Simulation summary

We ran GGA-PBEsol on Mn at the Σ = 9 (114)[1-10] symmetric tilt grain boundary in fcc Cu (0.92 solute atoms per nm²) (remark: the same calculation in r2SCAN missed its lab check; a lower structure may exist) and found that its segregation energy at the most favorable segregation site, referenced to the lowest-energy bulk Cu site (negative means segregation is favorable) is -0.19 eV.